Calculated properties

L12 AuCu3 by GGA-PBE → density of states within about 0.2 eV of the Fermi energy 0.293 states/eV per atom, average Fermi velocity 8.523 10⁵ m/s
TiTa3NbC5(010) surface (space group Imm2), 6.7 Å film by DFT-LDA (remark: doubtful) → density of states within about 0.2 eV of the Fermi energy 0.343 states/eV per atom
CaGe(001) surface (space group Cmcm), 15.7 Å film by DFT-LDA → density of states within about 0.2 eV of the Fermi energy 0.239 states/eV per atom
Nb2AsP(100) surface (space group Imm2), 10.1 Å film by GGA-PBE → density of states within about 0.2 eV of the Fermi energy 0.590 states/eV per atom
CoWP (space group Pnma), (001) surface, 6.7 Å film by GGA-PBEsol → density of states within about 0.2 eV of the Fermi energy 0.713 states/eV per atom
BaSn5, (11-20)-oriented film, about 8 Å thick, with Pb for the outermost Sn by GGA-PBEsol (remark: doubtful) → density of states within about 0.2 eV of the Fermi energy 0.572 states/eV per atom
Re2N(10-10) surface (space group P63/mmc), 9.8 Å film by GGA-PBE → density of states within about 0.2 eV of the Fermi energy 0.539 states/eV per atom
nickel subsulfide(10-11) surface (space group R32), 12.2 Å film by GGA-PBEsol → density of states within about 0.2 eV of the Fermi energy 0.527 states/eV per atom
SrCo2Ge2(101) surface (space group I4/mmm), 3.7 Å film by GGA-PBEsol → density of states within about 0.2 eV of the Fermi energy 1.066 states/eV per atom
CaAg (space group Cmcm), (001) surface, 7.0 Å film by WC → density of states within about 0.2 eV of the Fermi energy 0.556 states/eV per atom
1T-tantalum disulfide, two-dimensional structure, 2 layers by DFT-LDA → density of states within about 0.2 eV of the Fermi energy 0.482 states/eV per atom
SrPb (space group Cmcm), (010) surface, 18.6 Å film by GGA-PBE → density of states within about 0.2 eV of the Fermi energy 0.444 states/eV per atom
permingeatite (Cu3SbSe4) by GGA-PBEsol → density of states within about 0.2 eV of the Fermi energy 0.332 states/eV per atom
InBi (space group P4/nmm), (100) surface, 7.3 Å film by GGA-PBEsol (remark: doubtful) → density of states within about 0.2 eV of the Fermi energy 0.517 states/eV per atom
HfTiS2Se2 (space group P2/m) by PBE+D3(BJ) (remark: doubtful) → density of states within about 0.2 eV of the Fermi energy 0.131 states/eV per atom
SrCu2Ga (space group R-3m) by r2SCAN meta-GGA → density of states within about 0.2 eV of the Fermi energy 0.439 states/eV per atom, average Fermi velocity 6.649 10⁵ m/s